Calculated properties

formula	space group	method	elastic constant C44 [GPa]
Ru₂Cu₃Al₅	P4/mmm, #123	SevenNet-l3i5 (machine-learned potential)	48.53
Ni4GeSi3	R3	SevenNet-0 (machine-learned potential)	18.50